1. AlNbO6Sr2 in Fm-3m, In_Nb, 1/4 substitution: r2SCAN maximum local spin moment 0.156 μB
2. MgCd3Sc6Ag2 in I4mm: MACE-MPA-0 (machine-learned potential) cell volume per atom 22 Å^3/atom
3. In3Te in Pnma, (001) surface, 9.7 Å film: LDA (remark: doubtful: it includes the strain energy of another functional's geometry) surface energy σ 0.4 J/m2
4. MgLu2Ge2 in P4/mbm, (100) surface, 10.6 Å film: PET-OMAD-S (machine-learned potential) surface energy σ 1.3 J/m2
5. Mg2ZnO3, (001) film, about 13 Å thick ({100} on the underlying cubic axes), with Cu for the outermost Zn: r2SCAN DOS near E_F (about ±0.2 eV) 0.359 states/eV per atom
6. Al2Cu5Ga(100) in I4/mmm, 4.2 Å slab: r2SCAN DOS near E_F (about ±0.2 eV) 0.309 states/eV per atom
7. MgPd4Sn2Sr in R-3m: r2SCAN formation energy -0.7 eV atom⁻¹
8. CaZnGa3, (100) film, about 8 Å thick, with Sr for the outermost Ca: PBEsol electron work function 3.8 eV